Simulation summary

Task: estimate the r2SCAN result for Mg3Al (Pm-3m) (element: Al).
Answer: E$_{surf}$ for the lowest-energy termination of the most easily formed face 0.61 J m⁻², Φ (lowest-energy face, lowest-energy termination) 3.82 eV and aluminum share of the lowest-energy facet viewed down the surface normal 13 %

Task: estimate the r2SCAN result for BaCu2Au3 (P6/mmm).
Answer: E$_{surf}$ for the lowest-energy termination of the most easily formed face 0.80 J m⁻²

Task: estimate the r2SCAN result for hexagonal Al$_3$Ti$_7$B$_{20}$ (P6/mmm, hexagonal) (element: Al).
Answer: E$_{surf}$ for the lowest-energy termination of the most easily formed face 1.25 J m⁻², Φ (lowest-energy face, lowest-energy termination) 4.57 eV and aluminum share of the lowest-energy facet viewed down the surface normal 98 %

Task: estimate the r2SCAN result for orthorhombic PtSi$_2$ (Pnnm, orthorhombic) (element: Pt).
Answer: E$_{surf}$ for the lowest-energy termination of the most easily formed face 0.87 J m⁻², Φ (lowest-energy face, lowest-energy termination) 4.87 eV and platinum share of the lowest-energy facet viewed down the surface normal 32 %